At the Stillinger-Weber (force field) level, Hg2TeS (P-4m2) shows an energy of mixing from HgTe and HgS in the F-43m structure of 22.96 meV/atom.